DFT results

Q: What does r2SCAN give for MgZn₂F₆ [P4₂/mnm, #136]?
A: The specific heat at constant volume at 298 K is 0.705 J/(g K).

Task: estimate the r2SCAN result for AuSiP [R3m].
Answer: n (E ⊥ c) 3.429 and nc 3.594